Calculated properties

tungsten monoboride on AlGaSb$_2$(001) | r²SCAN with HSE06 band edges (remark: this method failed its lab check) | φ$_{Bn}$: 0.32 eV | φ$_{Bp}$: 0.53 eV
NiSi$_2$(110) contact to Si(110) with nitrogen substituted for silicon at the interface, 1.59×10¹⁴ cm⁻² | r2SCAN (remark: another sort of site lies lower; a lone dopant may differ; an idealized interface; this method failed its lab check) | Φ$_{Bn}$: 0.52 eV | hole Schottky barrier height: 0.26 eV
chromium monosilicide on β-Ga$_2$O$_3$(100) | r²SCAN with HSE06 band edges (remark: this method failed its lab check) | φ$_{Bn}$: 1.60 eV | φ$_{Bp}$: 2.59 eV
TaCr2 on 4H-SiC(0001) | r²SCAN with HSE06 band edges (remark: this method failed its lab check) | φ$_{Bn}$: 1.69 eV | φ$_{Bp}$: 1.44 eV
palladium(111) bonded to anatase-type titanium dioxide (101) | r²SCAN+rVV10 with HSE06 band edges | φ$_{Bn}$: 0.45 eV [experiment: Pd on TiO2: Schottky barrier for electrons = 0.67 eV (initial value in air, before hydrogen exposure)]
P21/c MoO2(100) on Pnna BiNbO4(010) | r²SCAN+rVV10 with HSE06 band edges (remark: this method failed a lab check: a barrier's change between two metals on one substrate) | φ$_{Bn}$: 1.18 eV | φ$_{Bp}$: 2.96 eV
Fm$\bar{3}$m zirconium nitride (100) on a P$\bar{3}$m1 lanthanum oxide (0001) substrate | r²SCAN+rVV10 with HSE06 band edges (remark: this method failed a lab check: a barrier's change between two metals on one substrate) | φ$_{Bn}$: 1.27 eV | φ$_{Bp}$: 4.01 eV
P63/mmc Ti2InN(10-10) on Cmc21 Ag2GeS3(100) | r²SCAN+rVV10 with HSE06 band edges (remark: this method failed a lab check: a barrier's change between two metals on one substrate) | φ$_{Bn}$: 0.32 eV | φ$_{Bp}$: 1.30 eV
niobium carbide on α-Ga$_2$O$_3$(0001) | r²SCAN with HSE06 band edges (remark: this method failed its lab check) | φ$_{Bn}$: 0.31 eV | φ$_{Bp}$: 4.31 eV
LaZn4 on AlGaAs2(110) | r²SCAN with HSE06 band edges (remark: this method failed its lab check) | φ$_{Bn}$: 0.87 eV | φ$_{Bp}$: 0.87 eV
diplatinum silicide on silicon(110), with segregated W | r²SCAN with HSE06 band edges (remark: this method failed its lab check) | φ$_{Bn}$: 0.70 eV | φ$_{Bp}$: 0.42 eV
niobium monoboride on aluminum nitride (0001) | r²SCAN with HSE06 band edges (remark: this method failed its lab check) | φ$_{Bn}$: 2.55 eV | φ$_{Bp}$: 3.06 eV
amorphous BaMgO2 on GaN | r²SCAN with hybrid band edges (remark: a learned potential made the glass; this method failed a lab check: barrier for electrons) | conduction band offset ΔE$_c$ (positive if lower in the semiconductor): 1.341 eV
Cmcm titanium disilicide (021) on an Immm RbO(011) substrate | r²SCAN+rVV10 with HSE06 band edges (remark: this method failed a lab check: a barrier's change between two metals on one substrate) | φ$_{Bn}$: 2.66 eV | φ$_{Bp}$: 0.83 eV
MoN on GaSb(001) | r²SCAN with HSE06 band edges (remark: this method failed a lab check: a barrier's change between two contacts on one III–V crystal; this method failed a lab check: a barrier's change between two nitrides or other such compounds on Si or Ge) | φ$_{Bn}$: 0.39 eV | φ$_{Bp}$: 0.15 eV
I4$_1$md niobium phosphide (103) on a C2/m indium disilicate (110) substrate | r²SCAN+rVV10 with HSE06 band edges (remark: this method failed a lab check: a barrier's change between two metals on one substrate) | φ$_{Bn}$: 0.80 eV | φ$_{Bp}$: 3.98 eV